Calculated properties

* FePt2 (I41/amd), (001) surface, 11.5 Å film: r²SCAN mean distance to the nearest neighbour 2.708 Å, distance between the film's outermost nuclei 9.682 Å, shortest distance between two atoms 2.692 Å
* IrRh<sub>3</sub> (111) (Pm-3m, #221), 6.6 Å thick film: r²SCAN mean distance to the nearest neighbour 2.639 Å, distance between the film's outermost nuclei 4.294 Å, shortest distance between two atoms 2.632 Å
* BaMg<sub>3</sub> (10-11) (P6<sub>3</sub>/mmc, #194), 8.2 Å thick film: r²SCAN mean distance to the nearest neighbour 3.191 Å, distance between the film's outermost nuclei 6.345 Å, shortest distance between two atoms 2.947 Å
* Ti4FePd3 (P4/mmm), (110) surface, 8.0 Å film: r²SCAN mean distance to the nearest neighbour 2.577 Å, distance between the film's outermost nuclei 6.522 Å, shortest distance between two atoms 2.347 Å
* Cs<sub>2</sub>HgF<sub>4</sub> (001) (I4/mmm, #139), 14.2 Å thick film: HSE06 mean distance to the nearest neighbour 2.496 Å, distance between the film's outermost nuclei 11.75 Å, shortest distance between two atoms 2.222 Å
* LaIrIn2 (Cmcm), (010) surface, 5.1 Å film: r²SCAN mean distance to the nearest neighbour 2.846 Å, distance between the film's outermost nuclei 3.599 Å, shortest distance between two atoms 2.827 Å
* Li<sub>3</sub>Tl<sub>2</sub>Br<sub>5</sub> (010) (C2/m, #12), 6.3 Å thick film: HSE06 mean distance to the nearest neighbour 2.603 Å, distance between the film's outermost nuclei 4.475 Å, shortest distance between two atoms 2.376 Å
* full-Heusler Ba<sub>2</sub>AuSb (110), 11.5 Å thick film: HSE06 mean distance to the nearest neighbour 3.448 Å, distance between the film's outermost nuclei 8.707 Å, shortest distance between two atoms 3.414 Å
* SrAuAg<sub>2</sub> (11-20) (R3m, #160), 7.0 Å thick film: r²SCAN mean distance to the nearest neighbour 2.875 Å, distance between the film's outermost nuclei 4.768 Å, shortest distance between two atoms 2.764 Å
* PdV<sub>2</sub>Te<sub>6</sub> (C2/m, #12), isolated sheet, 2-layer stack: r2SCAN+D3(BJ) mean distance to the nearest neighbour 2.670 Å, height between the outermost atoms 9.852 Å, mean spacing of the layers 6.066 Å
* InRhF<sub>6</sub> (C2/m, #12), isolated sheet, 1-layer: HSE06+D3 mean distance to the nearest neighbour 1.988 Å, height between the outermost atoms 2.553 Å, lattice constant a 6.361 Å, lattice constant b 8.083 Å
* AgSnCrSe<sub>3</sub> (110) (Cmcm, #63), 10.8 Å thick film: r²SCAN mean distance to the nearest neighbour 2.555 Å, distance between the film's outermost nuclei 10.11 Å, shortest distance between two atoms 2.447 Å
* Bi<sub>2</sub>InS<sub>4</sub>Cl (010) (C2/m, #12), 5.8 Å thick film: r²SCAN mean distance to the nearest neighbour 2.574 Å, distance between the film's outermost nuclei 4.390 Å, shortest distance between two atoms 2.319 Å
* Ta4NbC5, (001) film, about 9 Å thick, with Hf for the outermost Ta: PBEsol mean distance to the nearest neighbour 2.180 Å, height between the outermost atoms 6.843 Å, distance from a replaced site to the nearest atom of the rest of the film 2.181 Å
* NbVMo<sub>3</sub> (001) (Cmcm, #63), 4.4 Å thick film: r²SCAN mean distance to the nearest neighbour 2.500 Å, distance between the film's outermost nuclei 2.394 Å, shortest distance between two atoms 2.402 Å
* UTcC<sub>2</sub> (001) (Pnma, #62), 16.4 Å thick film: r²SCAN mean distance to the nearest neighbour 2.131 Å, distance between the film's outermost nuclei 15.79 Å, shortest distance between two atoms 1.901 Å
* NpS<sub>2</sub> (001) (P4/nmm, #129), 7.5 Å thick film: PBEsol mean distance to the nearest neighbour 2.773 Å, distance between the film's outermost nuclei 5.561 Å, shortest distance between two atoms 2.725 Å
* Ir2RhCo3 (P3m1), (11-20) surface, 7.9 Å film: PBEsol mean distance to the nearest neighbour 2.427 Å, distance between the film's outermost nuclei 6.527 Å, shortest distance between two atoms 2.302 Å
* Ca<sub>2</sub>Zn<sub>3</sub>In (010) (Cm, #8), 9.1 Å thick film: r²SCAN mean distance to the nearest neighbour 2.768 Å, distance between the film's outermost nuclei 7.225 Å, shortest distance between two atoms 2.534 Å
* BaLa<sub>2</sub>Pt (11-20) (R-3m, #166), 4.2 Å thick film: r²SCAN mean distance to the nearest neighbour 3.197 Å, distance between the film's outermost nuclei 2.777 Å, shortest distance between two atoms 2.781 Å
* CoVS<sub>3</sub> (100) (P2<sub>1</sub>/m, #11), 11.6 Å thick film: r²SCAN mean distance to the nearest neighbour 2.223 Å, distance between the film's outermost nuclei 11.25 Å, shortest distance between two atoms 2.120 Å
* CaCoNiGe<sub>2</sub> (100) (I-4m2, #119), 5.9 Å thick film: r²SCAN (remark: doubtful) mean distance to the nearest neighbour 2.429 Å, distance between the film's outermost nuclei 4.287 Å, shortest distance between two atoms 2.242 Å
* TlHfSe<sub>2</sub>Cl (001) (P2<sub>1</sub>/m, #11), 8.5 Å thick film: HSE06 mean distance to the nearest neighbour 2.629 Å, distance between the film's outermost nuclei 7.307 Å, shortest distance between two atoms 2.350 Å
* CsCl2 (C2/m), (010) surface, 7.1 Å film: PBEsol mean distance to the nearest neighbour 2.660 Å, distance between the film's outermost nuclei 4.500 Å, shortest distance between two atoms 2.123 Å